At the HSE06 (partly with r2SCAN force constants) + T-matrix and Boltzmann transport level, Co replacing Al in zincblende AlAs (defect conc. 1E20/cm3, q = -1, 3 unpaired e⁻, excl. free-carrier scattering) (remark: the same calculation in r2SCAN missed its lab check on dopants that give free carriers; the defect's scattering is probably a little low; leaves out scattering by the defect's spin or reorientation) shows a reduction of the lattice thermal conductivity at 300 K of 42 % and an added thermal resistivity at 300 K of 7.3 m K/kW. At the r2SCAN + T-matrix and Boltzmann transport level, As on B's site in BN (space group F-43m) (charge +1, 1 unpaired electron, no free-carrier scattering, 1e20 defects/cm³) (remark: this method missed its lab check on dopants that give free carriers; the defect's scattering is probably a little low; leaves out scattering by the defect's spin or reorientation) shows a reduction of the lattice thermal conductivity at 300 K of 63 % and an added thermal resistivity at 300 K of 2.1 m K/kW. According to HSE06 (partly with r2SCAN force constants) + T-matrix and Boltzmann transport, As replacing O in B4 ZnO (charge q = 0, spin moment 1 μ_B, n_def = 1×10²⁰ cm⁻³, orientationally averaged) (remark: the same calculation in r2SCAN missed its lab check; leaves out scattering by the defect's spin or reorientation) has a reduction of the lattice thermal conductivity at 300 K of 54 % and an added thermal resistivity at 300 K of 22 m K/kW. At the PBEsol (partly with r2SCAN force constants) + T-matrix and Boltzmann transport level, B replacing In in zincblende InAs (charge state 0, 1×10²⁰ defects per cm³) (remark: the same calculation in r2SCAN missed its lab check; the host's gap nearly or wholly closes in this functional) shows a reduction of the lattice thermal conductivity at 300 K of 36 % and an added thermal resistivity at 300 K of 28 m K/kW. According to r2SCAN + T-matrix and Boltzmann transport, Nb replacing Ge in zincblende GeSi (ordered approximant, q = -1 defect with 2 unpaired e⁻, 1E20 defects/cc, free-carrier scattering not included) (remark: this method missed its lab check on dopants that give free carriers; leaves out scattering by the defect's spin or reorientation; the real, disordered material conducts heat much less well) has a reduction of the lattice thermal conductivity at 300 K of 61 % and an added thermal resistivity at 300 K of 12 m K/kW. At the HSE06 (partly with r2SCAN force constants) + T-matrix and Boltzmann transport level, Pt on Si's site in 4H-SiC (space group P63mc) (4H polytype, hexagonal (h) Si site, charge +2, no free-carrier scattering, 1e20 defects/cm³, averaged over directions) (remark: the same calculation in r2SCAN missed its lab check on dopants that give free carriers; the defect's scattering is probably a little low; from a small supercell, whose images affect the defect strongly) shows a reduction of the lattice thermal conductivity at 300 K of 70 % and an added thermal resistivity at 300 K of 5.0 m K/kW. At the PBEsol (partly with r2SCAN force constants) + T-matrix and Boltzmann transport level, N on O's site in wurtzite BeO (space group P63mc) (charge -1, no free-carrier scattering, 1e20 defects/cm³, averaged over directions) (remark: the same calculation in r2SCAN missed its lab check on dopants that give free carriers; the defect's scattering is probably a little low; the change in the bonds probably reaches beyond the atoms calculated) shows a reduction of the lattice thermal conductivity at 300 K of 14 % and an added thermal resistivity at 300 K of 0.43 m K/kW. At the r2SCAN + T-matrix and Boltzmann transport level, Na replacing Ga in zincblende GaAs (space group F-43m) (charge state -2, free-carrier scattering neglected, defect concentration 1 × 10²⁰ cm⁻³) (remark: this method missed its lab check on dopants that give free carriers; the defect's scattering is probably a little low) shows a reduction of the lattice thermal conductivity at 300 K of 54 % and an added thermal resistivity at 300 K of 28 m K/kW. At the HSE06 (partly with r2SCAN force constants) + T-matrix and Boltzmann transport level, Mg replacing Si in β-Si3N4 (space group P6_3/m) (charge q = 0, 2S = 2, n_def = 1×10²⁰ cm⁻³, direction-averaged) (remark: the same calculation in r2SCAN missed its lab check; leaves out scattering by the defect's spin or reorientation; this method makes the pure crystal's conductivity far too high; a defect's relative effect may be much too large; the force constants are rough) shows a reduction of the lattice thermal conductivity at 300 K of 65 %. According to PBEsol (partly with r2SCAN force constants) + T-matrix and Boltzmann transport, La on Al's site in alpha-Al2O3 (space group R-3c) (neutral, La relaxed off the site, 1e20 defects/cm³, averaged over directions) (remark: the same calculation in r2SCAN missed its lab check; may not be converged in the phonon mesh) has a reduction of the lattice thermal conductivity at 300 K of 33 % and an added thermal resistivity at 300 K of 13 m K/kW. According to PBEsol (partly with r2SCAN force constants) + T-matrix and Boltzmann transport, Fe replacing B in cubic BAs (space group F-43m) (charge state q = 0, spin S = 1/2, defect density 1×10²⁰ cm⁻³) (remark: the same calculation in r2SCAN missed its lab check; leaves out scattering by the defect's spin or reorientation; rough, as its spin state depends on the k-points) has a reduction of the lattice thermal conductivity at 300 K of 93 % and an added thermal resistivity at 300 K of 11 m K/kW. According to PBEsol (partly with r2SCAN force constants) + T-matrix and Boltzmann transport, Y on a lattice site in diamond-cubic Ge (space group Fd-3m) (q = -1, Y relaxed off-site, no electron–phonon scattering, defect density 1e20 cm⁻³) (remark: the same calculation in r2SCAN missed its lab check on dopants that give free carriers; from a small supercell, whose images affect the defect strongly; the host's gap nearly or wholly closes in this functional; rough, as an atom is too loosely held to be harmonic; rough, as it relaxed to another structure than r2SCAN's; that move may be an artifact of one k-point; rough, as its distortion may be an artifact of one k-point) has a reduction of the lattice thermal conductivity at 300 K of 68 % and an added thermal resistivity at 300 K of 43 m K/kW.